B3LYP-D4/C-PCM with 12 explicit outer waters gives the uncharged aqueous species [RuO(OH)4] (square pyramidal, singlet) (remark: a structure keeps a stray imaginary mode) a ⟨r(Ru–O_oxo)⟩ of 1.636 Å, an average Ru–OH bond length of 1.895 Å, an average number of HBs donated to the outer solvating waters of 3.3 and an average number of hydrogen bonds accepted from outer-sphere water molecules of 4.7.